Within rev-vdW-DF2, *Al(C2H5)2Cl → *Al(C2H5)2 + *Cl on the Al/Ru-terminated RuAl(110) facet (remark: this method missed its lab check) is found to have an energy barrier for the surface reaction from the adsorbed initial state of 0.29 eV and an Ea,app (from the gas-phase reactant) of -2.05 eV.
the reaction Pt(CH3)3(Cp)* → Pt(CH2)(CH3)2(Cp)* + H* on Si-terminated PtSi(011) (axes b < a < c) precovered with 3.8 CH3 per nm² (1.58 nm² cell) was studied in RPBE//rev-vdW-DF2 (remark: the reactant is unbound in this method, so this means little), where its energy barrier for the surface reaction from the adsorbed initial state equals 1.72 eV.
Within r2SCAN+rVV10//rev-vdW-DF2, HCOOH* → COOH* + H* on Ru(10-15) with 1.2 chd per nm² (1.69 nm² cell, chd: 1,3-cyclohexadiene) (remark: the same calculation in rev-vdW-DF2 missed its lab check on clean surfaces' barriers; the saddle is mainly another motion than the bond's breaking) is found to have an energy barrier for the surface reaction from the adsorbed initial state of 0.20 eV and an activation barrier for the back reaction starting from separately adsorbed products of 0.91 eV.
Within rev-vdW-DF2, the reaction Rh(acac)(cod)* → Rh(cod)* + acac* on Rh(111) precovered with 11.4 Al per nm² (1.57 nm² cell, acac: acetylacetonate, cod: 1,5-cyclooctadiene) (remark: this method missed its lab check on clean surfaces' barriers; a bond is so stretched that an adsorbate may be little more than its pieces; the layer has a lower arrangement that the search missed; the search may have missed a lower arrangement of the layer) is found to have an energy barrier for the surface reaction from the adsorbed initial state of 0.08 eV.
the splitting of surface-bound CoCl2 into surface-bound CoCl and Cl on the Al/Co-terminated (110) face of CoAl already carrying 3.3 CH3CH(CH2)CH3 adsorbates per square nanometer (0.91 nm² cell) was studied in optB88-vdW//rev-vdW-DF2 (remark: the same calculation in rev-vdW-DF2 missed its lab check on clean surfaces' barriers; the saddle has no imaginary mode on a rigid slab; the barrier may be too low, as DFT didn't follow the whole path), where its energy barrier for the surface reaction from the adsorbed initial state equals 0.16 eV, its activation barrier for the back reaction starting from separately adsorbed products equals 1.18 eV and its Ea,app (from the gas-phase reactant) equals -2.86 eV.
Within r2SCAN+rVV10//rev-vdW-DF2, the fragmentation of surface-bound Mo(PF3)5 into surface-bound Mo(PF3)4 and PF3 on the (001) face of beta-Mo2N terminated by molybdenum and nitrogen (remark: the same calculation in rev-vdW-DF2 missed its lab check; the path may rise further; a lower path, on which other bonds change too, may exist; only an estimate, as no saddle converged) is found to have an energy barrier for the surface reaction from the adsorbed initial state of 0.52 eV.
Within rev-vdW-DF2, CH3CHO* → CH3CO* + H* on Al/Cu-terminated η2-CuAl(001) (axes b < c < a) (remark: this method missed its lab check) is found to have an energy barrier for the surface reaction from the adsorbed initial state of 0.67 eV and an Ea,app (from the gas-phase reactant) of -1.27 eV.
Within optB88-vdW//rev-vdW-DF2, MoOF4* dissociation to MoF4* + O* on Si/Mo(110) with 10.7 Si atoms/nm² (1.12 nm² cell) (remark: the same calculation in rev-vdW-DF2 missed its lab check on clean surfaces' barriers; the path may rise further; only an estimate, as no saddle converged; further bonds break past the saddle) is found to have an energy barrier for the surface reaction from the adsorbed initial state of 0.29 eV and an Ea,app (from the gas-phase reactant) of -0.67 eV.
Within optB88-vdW//rev-vdW-DF2, the reaction CoCp(CO)2* → Co(CO)2* + (Cp)* on Si-terminated CoSi2(111) precovered with 16.1 Si per nm² (1.49 nm² cell) (remark: the same calculation in rev-vdW-DF2 missed its lab check on clean surfaces' barriers; DFT didn't follow the whole path) is found to have an energy barrier for the surface reaction from the adsorbed initial state of 0.36 eV and an Ea,app (from the gas-phase reactant) of -0.60 eV.
Within RPBE//rev-vdW-DF2, the reaction Si2Cl6* → 2 SiCl3* on Si-terminated tetragonal MoSi2(112) precovered with 1.8 C6H6 per nm² (1.65 nm² cell) (remark: only an estimate, as no saddle converged; further bonds break past the saddle; the reactant is unbound in this method, so this means little) is found to have an energy barrier for the surface reaction from the adsorbed initial state of 2.15 eV.
Within rev-vdW-DF2, the reaction Al(CH3)3* → Al(CH3)2* + CH3* on Al/Ni-terminated NiAl(110) precovered with 3.0 Me-amd per nm² (1.64 nm² cell, Me-amd: N,N'-dimethylacetamidinate) (remark: this method missed its lab check on clean surfaces' barriers; the saddle has no imaginary mode on a rigid slab) is found to have an energy barrier for the surface reaction from the adsorbed initial state of 1.10 eV, an activation barrier for the back reaction starting from separately adsorbed products of 1.17 eV and an Ea,app (from the gas-phase reactant) of 0.66 eV.
Within RPBE//rev-vdW-DF2, the dissociation of adsorbed Al(N(CH3)2)3Br into adsorbed Al(N(CH3)2)3 and adsorbed Br on Al-terminated D0₂₃-ZrAl3(110) is found to have an energy barrier for the surface reaction from the adsorbed initial state of 0.38 eV.
Within optB88-vdW//rev-vdW-DF2, the reaction Ir(hfac)(CO)2* → Ir(CF3C(O)CC(CF3)O)(CO)2* + H* on Ir(211) precovered with 2.2 B per nm² (1.82 nm² cell, hfac: hexafluoroacetylacetonate) (remark: the same calculation in rev-vdW-DF2 missed its lab check on clean surfaces' barriers) is found to have an energy barrier for the surface reaction from the adsorbed initial state of 1.31 eV and an Ea,app (from the gas-phase reactant) of -2.10 eV.
the reaction (Cp)* → cyclo[CCHCHCHCH]* + H* on Si/Ti-terminated C54-TiSi2(131) (axes a < b < c) was studied in RPBE//rev-vdW-DF2, where its energy barrier for the surface reaction from the adsorbed initial state equals 1.64 eV.
the reaction Rh(CH2CHCH2)(CO)2* → Rh(CH2CHCH2)(CO)* + CO* on Si-terminated MnP-type RhSi(011) (axes b < a < c) precovered with 20.2 Rh per nm² (1.58 nm² cell) was studied in RPBE//rev-vdW-DF2 (remark: an adsorbed state may be short-lived; it may split as it lands; the surface itself rearranges; the top lies below the separated reactants or products), where its energy barrier for the surface reaction from the adsorbed initial state equals -0.15 eV.
Within optB88-vdW//rev-vdW-DF2, the decomposition of SiH2I2* to SiHI2* + H* over silicon-terminated tetragonal WSi2(112) with preadsorbed bromine (6.4 atoms/nm²) (1.24 nm² cell) (remark: the same calculation in rev-vdW-DF2 missed its lab check on clean surfaces' barriers; the surface itself rearranges; the layer has a lower arrangement that the search missed; the layer rearranges into a higher form than its reference, and a lower one may exist) is found to have an energy barrier for the surface reaction from the adsorbed initial state of 1.84 eV.
adsorbed CH3C(CH)NH2 → adsorbed CH2C(CH)NH2 + adsorbed H on θ-CuAl2(101) with Al/Cu termination was studied in rev-vdW-DF2 (remark: this method missed its lab check), where its energy barrier for the surface reaction from the adsorbed initial state equals 1.14 eV.
Within RPBE//rev-vdW-DF2, the NiSi2(111) surface reaction SiHCl3* → SiHCl2* + Cl* (Si-terminated slab, 15.6 at./nm² of preadsorbed Si) (1.15 nm² cell) (remark: the saddle is mainly another motion than the bond's breaking; the reactant is unbound in this method, so this means little) is found to have an energy barrier for the surface reaction from the adsorbed initial state of 0.86 eV.
Within RPBE//rev-vdW-DF2, the reaction ScCp2Cl* → Sc(cyclo[CCHCHCHCH])CpCl* + H* on Al/Sc-terminated Al3Sc(111) precovered with 10.3 Sc per nm² (2.03 nm² cell) (remark: the program warned about an electronic state; an adsorbed state may be short-lived; it may split as it lands; the surface itself rearranges) is found to have an energy barrier for the surface reaction from the adsorbed initial state of 0.54 eV.
the reaction Hf(CH3)(NH3)Cp2* → Hf(CH3)Cp2* + NH3* on Hf/N-terminated HfN(100) was studied in r2SCAN+rVV10//rev-vdW-DF2 (remark: the same calculation in rev-vdW-DF2 missed its lab check), where its energy barrier for the surface reaction from the adsorbed initial state equals 0.40 eV.
Within RPBE//rev-vdW-DF2, the reaction H2* → 2 H* on Co/Si-terminated CoSi(100) precovered with 13.7 Si per nm² (1.17 nm² cell) is found to have an energy barrier for the surface reaction from the adsorbed initial state of 0.73 eV, an activation barrier for the back reaction starting from separately adsorbed products of 1.70 eV and an Ea,app (from the gas-phase reactant) of 0.75 eV.
the reaction Ni(iPr-amd)2* → Ni(CH3CH(CH3)NC(CH2)NCH(CH3)CH3)(iPr-amd)* + H* on Ni/Si-terminated NiSi(111) precovered with 0.6 iPr-amd per nm² (1.54 nm² cell, iPr-amd: N,N'-diisopropylacetamidinate) was studied in rev-vdW-DF2 (remark: this method missed its lab check on clean surfaces' barriers; the surface itself rearranges), where its energy barrier for the surface reaction from the adsorbed initial state equals 1.61 eV.
Cl elimination from adsorbed SiBrCl to adsorbed SiBr on Si-terminated ZrSi2(021) (lattice axes c < a < b) was studied in rev-vdW-DF2 (remark: this method missed its lab check; the saddle is mainly another motion than the bond's breaking), where its energy barrier for the surface reaction from the adsorbed initial state equals 0.22 eV.
Within RPBE//rev-vdW-DF2, AlH(CH3)2* dissociation to AlH(CH3)* and CH3* on the Al-terminated Al3Ti(110) surface at a precoverage of 8.6 Br nm⁻² (1.4 nm² cell) (remark: the surface itself rearranges; the layer rearranges into a lower form than its reference; an adsorbed state may be short-lived; the layer has a lower arrangement that the search missed; the barrier may be far too high, as the path may not begin at the reactant's lowest pose; counts from the reactant's rearranged layer; may include a further rebuilding of the surface; only an estimate, as no saddle converged) is found to have an energy barrier for the surface reaction from the adsorbed initial state of 1.68 eV.